{"compound": "gas-phase reaction CH2CHCHCCCH2 → CH2CHCCCCH + H2", "method": "RPBE//PBE0-D3(BJ)", "remark": "the same calculation in ωB97M-V missed its lab check on main-group barriers", "enthalpy of activation at 298 K for a single step [kJ/mol]": 322.8}
{"compound": "am-InGaZnO4", "system": "O atom (neighbours Ga at 1.85 Å (which has 4 O), Zn at 1.97 Å (5 O), In at 2.12 Å (5 O)), melt-quench model no. 3, without defects", "method": "HSE06 ΔSCF on r2SCAN geometries", "remark": "not checked against measurements; a learned potential made the glass", "O 1s binding energy relative to the average for oxygen in the defect-free film [eV]": -0.04}
{"compound": "C", "space_group": "Fd-3m", "system": "interstitial Fe, neutral, 2 unpaired electrons, 1e20 defects/cm³", "method": "PBEsol (partly with r2SCAN force constants) + T-matrix and Boltzmann transport", "remark": "the same calculation in r2SCAN missed its lab check; leaves out scattering by the defect's spin or reorientation; from a small supercell, whose images affect the defect strongly", "lattice thermal conductivity κL at room temperature for a boundary mean free path of 20 nm [W/m-K]": 55.0, "lattice thermal conductivity κL at room temperature for a boundary mean free path of 100 nm [W/m-K]": 119, "lattice thermal conductivity κL at room temperature for a boundary mean free path of 1000 nm [W/m-K]": 190}
{"compound": "a-InZnO (In:Zn = 1:2)", "system": "In atom (neighbours O at 2.07, 2.08, 2.14, 2.15 and 2.17 Å; nearest metal Zn at 2.94 Å; 4.42 Å from the defect) at an O vacancy (charge +1; the missing O was bonded to 1 In and 3 Zn; nearest metals Zn at 1.9 Å, Zn at 2.5 Å, In at 2.5 Å, Zn at 2.7 Å and Zn at 3.0 Å)", "method": "HSE06 on r2SCAN geometries", "remark": "not checked against measurements; a learned potential made the glass; this method's Ga and In couplings were 30 to 70% too small in two measured radicals; the isotropic part lacks core polarization; this form is never the stable one in HSE06", "isotropic hyperfine constant A_iso of ¹¹⁵In [MHz]": -2.9, "smallest-magnitude eigenvalue of the In-115 hyperfine matrix [MHz]": -0.5, "intermediate-magnitude principal value of the ¹¹⁵In hyperfine tensor [MHz]": -3.9, "¹¹⁵In hyperfine coupling tensor principal component (largest in magnitude) [MHz]": -4.2}
{"compound": "Mo in place of Si at the MoSi2(110) (tetragonal) / TaN(0001) (WC-type, N-terminated) coincidence interface", "system": "TaN strained 2.8% and 2.5% to fit a 4:9 surface-cell match at 0.1°, antisite density one per 0.71 nm²", "method": "r2SCAN", "remark": "not checked against measurements; an idealized interface, with no sites tried inside the TaN; the host has moments that may be an artifact; the fracture surfaces are metastable", "antisite free-surface segregation energy, MoSi2 fracture surface vs bulk MoSi2 substitutional site (negative if favourable) [eV]": -3.79}
{"compound": "Si–Si bond breaking by F⁻ attack on SiHF2-SiH3 in water (cluster model for Si)", "system": "associative attack at 1 molar etchant, with 3 more water molecules included explicitly", "method": "ωB97M-V/C-PCM//B3LYP-D4", "remark": "this method missed its lab check", "Gibbs free energy of association of the separated reactants into the reactant complex at 25 °C [kJ/mol]": 26.4, "activation free energy from the separated reactants to the first transition state (Si–F bond formation) at 25 °C [kJ/mol]": 32.4, "G(first intermediate, adduct) − G(separated reactants) at 25 °C [kJ/mol]": -17.7, "relative free energy of TS2 at 25 °C (Si-O bond formation, separated reactants taken as zero) [kJ/mol]": 9.5, "second-intermediate free energy referenced to the free reactants (adduct, 25 °C) [kJ/mol]": 6.9, "Gibbs energy of the third transition state relative to the separated reactants (Si-Si breaks, 25 °C) [kJ/mol]": 45.3}
{"compound": "cuprous oxide", "space_group": "Pn-3m", "system": "H interstitial paired with O-site Cl (H(i)–Cl(O)), minimum-energy configuration at every charge state", "method": "HSEsol", "remark": "not checked against measurements", "defect relaxation volume for q = 0 [Å^3]": 8.2, "(dE_f/dε_∥)_min over orientations, (001) biaxial strain, tension positive, q = 0 [meV/%]": -24, "largest (most positive or least negative) strain derivative of the formation energy among defect orientations, (001) biaxial tension, q = 0 [meV/%]": -8, "strain sensitivity of the defect formation energy under [110] uniaxial tensile stress, signed minimum over orientations (q = 0) [meV/%]": -45, "maximum ∂E_form/∂ε over orientations, uniaxial tension along [110] with lateral relaxation, charge state 0 [meV/%]": 34}
{"compound": "the reaction AlCl* → Al* + Cl* on Al/Ni-terminated NiAl(110) precovered with 10.7 O per nm²", "system": "0.94 nm² cell", "method": "rev-vdW-DF2", "remark": "this method puts whole depositions too far uphill; the surface itself rearranges", "reaction energy with each species adsorbed separately [eV]": 1.35}
{"compound": "bare molybdenum(110)", "system": "reaction MoOCl4 → MoOCl3* + Cl* at a full inhibitor layer of butylphosphonic acid (bound by BuPO3H2 → PC4H10O3* + ½ H2; 5.9 per nm²), 1.54 nm² of surface per supercell", "method": "r2SCAN+rVV10", "remark": "not checked against measurements; from a constrained structure, not a true saddle", "saddle-point energy relative to the isolated reactants [eV]": 5.08}
{"compound": "amorphous indium gallium zinc oxide with an atomic ratio of In:Ga:Zn = 1:4:1", "system": "Ga atom (bonded to 4 O; to 5 O without the defect; 3.82 Å from the defect) at an O vacancy (charge +2; the missing O was bonded to 3 Ga; nearest metals Ga at 1.8 Å, Ga at 2.1 Å, Ga at 2.3 Å, In at 2.8 Å and Ga at 3.3 Å)", "method": "r2SCAN", "remark": "not checked against measurements; a learned potential made the glass; includes a lasting rearrangement of the glass; without the cell's charged background, about 0.2 eV higher per unit of positive charge; with the core hole its sign may differ", "initial-state Ga 1s core-level shift (CLS) from the mean Ga binding energy in the defect-free film [eV]": 0.38, "initial-state contribution to the Ga 1s binding energy shift, referenced to the same atom with no defect present [eV]": 0.19}
{"compound": "bare Co(0001)", "system": "ordered monolayer of the phosphonic acid C4H11O3P (R-PO(OH)2 → RPO3* + H2, R = butyl), 4.76 molecules per nm², 1 per cell", "method": "BEEF-vdW on rev-vdW-DF2 geometries", "remark": "not checked against measurements; uncertain by about 0.2 μB", "spin moment change Δms of the FM slab on coating [μB per molecule]": 0.6}
{"compound": "the gas-phase dissociative ionization e⁻ + Al(OH2) → Al⁺ + H2O + 2 e⁻", "method": "ωB97M-V//ωB97X-D3(BJ)", "remark": "not checked against measurements; a structure keeps a stray imaginary mode; the neutral has a lower form", "thermochemical reaction threshold ΔE(0 K) [eV]": 5.97}
{"compound": "amorphous phosphosilicate with a 1:8 phosphorus-to-silicon atom ratio (represented by Si32P4O74)", "system": "reaction Si-O + H2 → Si-H + H-O of one molecule with one Si-O bond, for one 1.63 Å Si–O bond chosen for its low-energy transition state, attacked Si coordinated by 4 O, leaving O by 2 Si, Si–O–Si angle 132°", "method": "rev-vdW-DF2 on r2SCAN+rVV10 geometries", "remark": "not checked against measurements; the glass is a bond-switching model", "reactant complex energy with respect to the isolated molecule and the empty glass [eV]": -0.14}
{"compound": "Cu(111) slab, initially bare, with H surface coverage of 27.3 atoms per square nanometre", "system": "periodic surface cell, 0.66 nm² in area", "method": "r2SCAN+rVV10", "remark": "a rebuilt layer, which a real surface needn't reach; this method missed its lab check on level shifts", "φ [eV]": 4.76, "modification-induced work function change, ΔΦ [eV]": -0.19}
{"compound": "a 7-layer stack of WSe2 in AbA BcB CaC AbA BcB CaC AbA stacking", "system": "sites lettered from the bottom, anions in capitals", "method": "LDA", "remark": "not checked against measurements", "valence band maximum with respect to the top-surface vacuum level [eV]": -5.162, "conduction band edge Ec relative to the vacuum level on the upper side [eV]": -4.371}
{"compound": "tantalum", "space_group": "Im-3m", "system": "[100] tensile test at a constant confining pressure of 4 GPa, other stresses relaxed, stress and strain measured from the hydrostatically compressed state", "method": "RPBE", "σ_true (tension, ε = 15%) [GPa]": 13.1, "σ_true (tension, ε = 16.6%) [GPa]": 13.4, "σ_true (tension, ε = 17.5%) [GPa]": 13.3, "σ_true (tension, ε = 18.1%) [GPa]": 13.1, "σ_true (tension, ε = 18.8%) [GPa]": 12.7, "σ_true (tension, ε = 20%) [GPa]": 11.8}
{"compound": "an extra Sb atom in amorphous SiO2", "system": "Fermi level at mid-gap", "method": "HSE06 on r2SCAN geometries", "remark": "not checked against measurements; a learned potential made the glass", "stable charge state q [e]": 0.00}
{"compound": "Ti(CH3)CpCl2 adsorbed on Al-terminated γ-TiAl(110)", "method": "r2SCAN+rVV10//rev-vdW-DF2", "remark": "the same calculation in rev-vdW-DF2 missed its lab check; the slab's lower magnetic state isn't used", "E_f (vs. Ti(s), CH4(g), HCl(g), H2(g)) [eV]": 2.29}
{"compound": "self-trapped-hole peroxide center with net charge +2 in amorphous In-Zn mixed oxide ([In]:[Zn] = 2:1)", "system": "on atoms within a few Å of an O site at the VBM, initially bonded to Zn (1.88 Å), Zn (1.90 Å) and In (2.05 Å)", "method": "HISS", "remark": "a learned potential made the glass; not checked against measurements, and a related check on crystals missed; one site in one model", "(+2/0) defect level below the bottom of the conduction band [eV]": 1.53, "(+2/0) defect level above the top of the valence band [eV]": 1.25}
{"compound": "rhodium", "space_group": "Fm-3m", "system": "vacancy-trapped iodine, I adjacent to 12 Rh, relative to the vacancy-free host and I2 gas", "method": "PBEsol on rescaled r2SCAN geometries", "remark": "not checked against measurements", "E_sol (no ZPE) [eV]": 2.17, "E_sol incl. r2SCAN ZPE [eV]": 2.19}
{"compound": "hexagonal ZrP", "space_group": "P63/mmc", "system": "r2SCAN structure", "method": "r2SCAN + spin-orbit coupling", "Fermi velocity averaged over the Fermi surface [×10⁵ m/s]": 5.24}
{"compound": "adsorbate-free Si(100) with buckled Si-Si dimers in a p(2×2) arrangement", "system": "Cl atom (in Cl2Ge; bonded to Ge, and to Si of the surface; one of 2 alike) of reacted GeCl4 (split into Cl2Ge (on Si) and 2 × Cl (on Si)), adsorbed at an areal density of 0.85/nm²", "method": "r2SCAN ΔSCF on r2SCAN+rVV10 geometries", "remark": "its lab check passed, but had no case like this; other products may be lower", "BE(Cl 2p3/2) relative to E_vac of the surface prior to adsorption (single-line experimental calibration) [eV]": 204.56}
{"compound": "the reaction MoO2* → MoO* + O* on Mo/N-terminated β-Mo2N(001)", "method": "harmonic transition-state theory on r2SCAN+rVV10//rev-vdW-DF2", "remark": "the same calculation in rev-vdW-DF2 missed its lab check on barriers", "log10(kf/s⁻¹) at 200 °C": -7.9, "log10(kf/s⁻¹) at 300 °C": -4.2, "log10(kf/s⁻¹) at 400 °C": -1.6, "base-10 logarithm of the per-site reverse rate constant in s⁻¹ at 300 °C and unit coverages": 10.0}
{"compound": "CH3NHCH2 on the (0001) surface of ruthenium", "method": "rev-vdW-DF2", "remark": "this method missed its lab check", "ΔEf (vs. CH4(g), NH3(g), H2(g)) [eV]": 0.76}